Calculated properties

According to r²SCAN, MgGa2SiAs4 in I-42m (remark: without LO-TO splitting) has a top optical phonon of 384 cm-1.
According to r²SCAN, Sr2SmCu2TaO8 in P4/mmm has a nearest neighbours (Ta–O) of 1.95 Å, a nearest neighbours (Cu–O) of 1.96 Å, a nearest neighbours (Sm–O) of 2.46 Å and a nearest neighbours (Sr–O) of 2.78 Å.
According to r²SCAN+SOC, monoclinic zinc diphosphide (remark: The undoped crystal's own electrons and holes change the coefficient by 10 μV/K or more up to 10¹⁸ per cm³ at 900 K, and the second set's often at heavier doping and lower temperature too. Those values hang on the gap, and on giving electrons and holes the same relaxation time. r2SCAN usually makes a gap too narrow. HSE06 gives these bands a gap of 1.45 eV) has a undoped carriers of each sign (600 K) of 6.1e+15 per cm³ and a undoped carriers of each sign (900 K) of 3.1e+17 per cm³.
At the r²SCAN+U and HSE06 level, langasite-type Ba3Co3TeO14P2 (remark: signs depend on the cell's orientation) shows a piezoelectric stress coefficient (e11) of -0.43 C/m² and a piezoelectric stress coefficient (e14) of 0.08 C/m².
According to HSE06+SOC, mobile holes (h⁺) in GaCuSeS in Cc has a Seebeck coefficient at 300 K (doping 1e+18 per cm³) of 459 μV/K, a Seebeck coefficient at 300 K (doping 1e+19 per cm³) of 272 μV/K, a Seebeck coefficient at 300 K (doping 1e+20 per cm³) of 136 μV/K and a Seebeck coefficient at 300 K (doping 1e+21 per cm³) of 64 μV/K.
At the r²SCAN level, the 3d core orbital of tin in L12 SnPt3 in Pm-3m (reference: white tin, in space group 141) shows a binding energy from the Fermi level of 485.86 eV, a binding energy shift of 0.96 eV, an initial state part of the shift of 0.49 eV and a screening part of the shift of 0.47 eV.
According to r²SCAN+SOC, conduction electrons in ScY5N6 in C2/m (remark: The undoped crystal's own electrons and holes change the coefficient by 10 μV/K or more up to 10¹⁸ per cm³ at 600 K and up to 10¹⁹ at 900 K, and the second set's often at heavier doping and lower temperature too. Those values hang on the gap, and on giving electrons and holes the same relaxation time. r2SCAN usually makes a gap too narrow. HSE06 gives these bands a gap of 1.05 eV) has a Seebeck coefficient at 900 K (doping 1e+18 per cm³) of -195 μV/K, a Seebeck coefficient at 900 K (doping 1e+19 per cm³) of -330 μV/K, a Seebeck coefficient at 900 K (doping 1e+20 per cm³) of -200 μV/K and a Seebeck coefficient at 900 K (doping 1e+21 per cm³) of -64 μV/K.
At the r²SCAN and r²SCAN+rVV10 level, GaLaSe2 in Pm (remark: signs depend on the cell's orientation) shows an electrons' part of the Pockels coefficient (r11) of 1.12 pm/V, an electrons' part of the Pockels coefficient (r33) of 1.51 pm/V, an electrons' part of the Pockels coefficient (r62) of 0.55 pm/V, an electrons' part of the Pockels coefficient (r21) of 0.45 pm/V, an electrons' part of the Pockels coefficient (r13) of -0.51 pm/V and an electrons' part of the Pockels coefficient (r23) of -0.68 pm/V.